DFT results

| compound | space group | case | functional | remark | result |
|---|---|---|---|---|---|
| Ru (ruthenium) | P63/mmc | randomly distributed Br_Ru substitutional defects, defect-to-lattice-site ratio 6.2:100 | GGA-PBEsol | - | r.m.s. atomic displacement √⟨u²⟩ relative to the lattice sites 0.10 angstrom; ε_max, largest principal strain against the volume-matched perfect crystal, in any cell, ±2 pp 0.4 % |
| clean monoclinic HfO2(001) | - | ordered monolayer of the carboxylic acid C13H10O2 (R-COOH → RCOO* + H*, R = biphenyl-4-yl, H* on a surface anion) | optB88-vdW on rev-vdW-DF2 geometries | this kind of calculation missed its lab check; at one density or more, includes a rearrangement of the surface | coverage Γ with the lowest energy per adsorbed molecule (2.53 or 3.79) 2.53 molecules/nm² |
| Ta4N3 | I4/mmm | Pt on Ta's site, vacancy-ordered rock-salt structure, the lowest of the inequivalent sites | RPBE on r²SCAN geometries | not checked against measurements | heat of solution of platinum (references: bulk Pt and bulk Ta) 1.99 eV |
| the reaction NH3* → NH2* + H* on Mo(110) precovered with 1.1 PhMe per nm² | - | 1.75 nm² cell | harmonic transition-state theory on r²SCAN+rVV10//rev-vdW-DF2 | the same calculation in rev-vdW-DF2 missed its lab check on clean surfaces' barriers | base-10 logarithm of the forward reaction rate constant in s⁻¹ at 200 °C 6.6; base-10 logarithm of the forward reaction rate constant in s⁻¹ at 300 °C 7.6; base-10 logarithm of the forward reaction rate constant in s⁻¹ at 400 °C 8.2; lg(k_rev/s⁻¹) at 300 °C, site-normalised, unit coverages -1.4 |
| amorphous 1:1:2 indium-gallium-zinc oxide | - | In atom (bonded to 6 O at 2.13 to 2.39 Å), pristine structure from quench run 8 | r²SCAN | such values missed their lab check, which had only other elements; a learned potential made the glass | ¹¹⁵In nuclear quadrupole coupling constant (C_Q) 127 MHz; quadrupolar asymmetry parameter ηQ 0.47 |
| HfH(cyclo[CCHCHCHCH])CpCl adsorbed on Hf/N-terminated HfN(100) | - | - | rev-vdW-DF2 | - | max. C-C bond length (adsorbate) 1.46 angstrom; d(Hf–Cl) in the adsorbate 2.63 angstrom; d(Hf–H) in the adsorbate 1.97 angstrom |
| beta-silicon nitride | - | iridium in an interstitial position, charge +2, spin 1/2, about Ci symmetry, nucleus: Si with 4 N at 1.71 to 1.78 Å, 2.8 Å from the atom with the most spin, mean of 2 alike | r²SCAN on HSE06 geometries | - | spin-up minus spin-down electron count in the atom's Voronoi cell 0.000 electrons |
| near-interface V_O, monoclinic HfO2(001) on amorphous SiO2 | - | m-HfO2 side of interface 2, defect-interface separation 0.8 Å | r²SCAN | one site in one model; the same calculation in HSE06 missed its lab check | Et − EV (0/-1, m-HfO2) 4.57 eV |